Simulation summary

Compound, Symmetry, System, Method, Remark, Result
CoSi2 (cobalt silicide), "Fm-3m, No. 225", "fluorite-type structure, under a constant hydrostatic pressure of 4 GPa, in tension along [111], other stresses relaxed, stress and strain counted from the hydrostatic state", r2SCAN, -, "transverse strain (perpendicular to the load and to [1-10], at 1% tensile strain) -0.3 %; transverse strain (perpendicular to the load and to [1-10], at 2.5% tensile strain) -0.7 %; transverse strain (perpendicular to the load and to [1-10], at 5% tensile strain) -1.5 %; transverse strain (perpendicular to the load and to [1-10], at 7.5% tensile strain) -2.3 %; transverse strain (perpendicular to the load and to [1-10], at 8.8% tensile strain) -2.7 %"
aqueous Si(OH)F2-H + OH⁻ reaction (Si-H bond broken), -, "3 further explicit waters, etchant at 1 mol/L, associative path", ωB97M-V/SMD//B3LYP-D4, this method missed its lab check, gas-phase electronic part of the Gibbs energy barrier at 25 °C 84.8 kJ/mol; continuum solvation part of the Gibbs energy barrier at 25 °C 12.6 kJ/mol; zero-point part of the Gibbs energy barrier at 25 °C -19.1 kJ/mol; thermal enthalpy part of the Gibbs energy barrier at 25 °C 0.8 kJ/mol; entropic (-TΔS) part of the Gibbs energy barrier at 25 °C -5.0 kJ/mol
single copper adatom on Mo(110) whose surface layer is a quarter Mg, -, -, r2SCAN+rVV10, the added element's arrangement is assumed, distance to the nearest Mo atom (at its lowest site) 2.55 Å; height above the clean surface's outermost atom (at its lowest site) 1.19 Å; Bader charge (at its lowest site) -0.51 e; magnitude of its Hirshfeld spin moment (at its lowest site) 0.00 μB
aqueous cleavage of the Si-H bond of Si(OSiH3)3-H (a cluster model of silicon's native oxide) by water, -, "3 further explicit waters, in pure water, associative path", ωB97M-V/SMD//B3LYP-D4, this method missed its lab check, "Gibbs energy of the reactant complex relative to the separated reactants (25 °C) 26.5 kJ/mol; Gibbs energy of the first transition state relative to the separated reactants (Si-O forms and 2 H transfers, 25 °C) 90.1 kJ/mol; Gibbs energy of the intermediate relative to the separated reactants (adduct, 25 °C) 80.4 kJ/mol; Gibbs energy of the second transition state relative to the separated reactants (Si-H breaks and H transfer, 25 °C) 112.4 kJ/mol; Gibbs energy of the product complex relative to the separated reactants (25 °C) -66.3 kJ/mol"
isolated Sr atom on suspended single-layer h-BN with a V_B defect whose 3 nearest-neighbour atoms are replaced by O, -, where it lands, r2SCAN+rVV10, -, Bader charge of Sr 0.34 e; Hirshfeld moment of Sr 0.00 μB; net spin moment 0 μB; shortest Sr-O distance 2.70 Å
N-terminated ε-TaN(10-11) with an adsorbed layer of NO, -, 1.12 nm² cell, r2SCAN+rVV10//rev-vdW-DF2, "not checked against measurements; may be too high, as it was run without spin", mean adsorption energy per adsorbate (negative if bound) (0.9 per nm²) -4.65 eV; mean adsorption energy per adsorbate (negative if bound) (1.8 per nm²) -4.64 eV; mean adsorption energy per adsorbate (negative if bound) (2.7 per nm²) -4.55 eV; mean adsorption energy per adsorbate (negative if bound) (3.6 per nm²) -4.44 eV
splitting of surface-bound SiH3N(C(CH3)(NCH3))(CH3) into surface-bound SiH2N(C(CH3)(NCH3))(CH3) and one hydrogen adatom on the CoSi(100) face terminated by both cobalt and silicon, -, -, rev-vdW-DF2, it probably has a faster way to split, Si-H distance in the transition state (breaking bond) 2.20 Å; magnitude of the transition state's imaginary frequency (rigid slab) 406 cm-1; net Bader charge on the adsorbate in the transition state -0.25 e; zero-point correction to the forward barrier -0.06 eV
an extra Sb atom in amorphous Si2N2O, -, "charge 0, mean over cells' lowest sites", r2SCAN, this method missed its lab check; a learned potential made the glass; the guest binds to a flaw of the glass in some cells, distance from Sb to its nearest atom 2.10 Å
W((CH3)3CN)(N(CH3)2)2 adsorbed on Si-terminated tetragonal WSi2(112), -, -, rev-vdW-DF2, -, net Bader charge on the adsorbate -0.71 e; work function change on adsorption (one adsorbate per 1.66 nm²) -1.11 eV; highest harmonic wavenumber of the adsorbate 3035 cm-1
Ni lattice-matched in-plane to an Pt(111) substrate, -, 1 monolayer, r2SCAN+rVV10, the slab's magnetism may be an artefact, work function 5.21 eV; shortest distance from the first layer to substrate Pt 2.56 Å; Bader charge per atom of the first layer 0.21 e; magnitude of the top layer's Hirshfeld spin moment per atom 0.92 μB; top layer's d-band centre relative to the Fermi level -1.52 eV
RbAu4In6, P-6m2, r2SCAN structure, PBEsol + Boltzmann transport with a constant mean free path, the same calculation in r2SCAN missed its lab check, apparent carrier density from the size of the mean Hall coefficient at 295 K 1.79 ×10²² cm⁻³; Hall mobility at 295 K per nm of mean free path 1.98 cm²/(V s)
4H-SiC, -, "Te(C), 4H polytype, quasi-cubic (k) C site, neutral, 1e20 defects/cm³", r2SCAN + T-matrix and Boltzmann transport, this method missed its lab check, lattice thermal conductivity at 300 K (perpendicular to c) 141 W/(m K); lattice thermal conductivity at 300 K (along c) 127 W/(m K)